MACE-MPA-0 (machine-learned potential) predicts that PuIr3B2 (space group P6/mmm) ((0001) biaxial strain, ε = +0.8%) has a lowest q = 0 optical phonon frequency ν_opt (minus sign if imaginary) of 69.97 cm^-1. SevenNet-0 (machine-learned potential) gives Ba3Al2O6 (space group I4/mmm) a lowest q = 0 optical phonon frequency ν_opt (minus sign if imaginary) of 68.12 cm^-1. HSE06 gives YSc2InC (space group P4/mmm) a lowest q = 0 optical phonon frequency ν_opt (minus sign if imaginary) of 106.3 cm^-1. GGA-PBEsol predicts that KCuMnCl6 (space group P312) (remark: doubtful) has a lowest q = 0 optical phonon frequency ν_opt (minus sign if imaginary) of 28.04 cm^-1. GGA-PBEsol predicts that RuPt6Ni (space group P4/mmm) has a lowest q = 0 optical phonon frequency ν_opt (minus sign if imaginary) of 86.56 cm^-1. GGA-PBEsol gives YPd5S (space group P4/mmm) a lowest q = 0 optical phonon frequency ν_opt (minus sign if imaginary) of 92.03 cm^-1, a reflectivity at 589 nm of 54.89 %, a refractive index at a wavelength of 589 nm of 3.139, an imaginary part of the refractive index at 589 nm of 3.271, a refractive index at a wavelength of 193 nm of 1.297 and an imaginary part of the refractive index at 193 nm of 1.794. HSE06 predicts that Al5N4As (space group R-3m) has a lowest q = 0 optical phonon frequency ν_opt (minus sign if imaginary) of -138.9 cm^-1. rigid-ion Morse (force field) predicts that TiSiO4 (space group Cmmm) has a lowest q = 0 optical phonon frequency ν_opt (minus sign if imaginary) of 38.52 cm^-1. PET-OMat-S (machine-learned potential) predicts that Cd2GeSiN4 (space group I-42m) has a lowest q = 0 optical phonon frequency ν_opt (minus sign if imaginary) of 124.0 cm^-1. MACE-MPA-0 (machine-learned potential) predicts that FeNi3B4 (space group Pmm2) has a lowest q = 0 optical phonon frequency ν_opt (minus sign if imaginary) of 144.5 cm^-1. PET-OMat-S (machine-learned potential) predicts that MgHg5SeTe5 (space group P3m1) has a lowest q = 0 optical phonon frequency ν_opt (minus sign if imaginary) of 15.73 cm^-1. r²SCAN+rVV10 predicts that C12O12Ru4S4 (space group I-43m) (pressure: 3 GPa) has a lowest q = 0 optical phonon frequency ν_opt (minus sign if imaginary) of 83.77 cm^-1.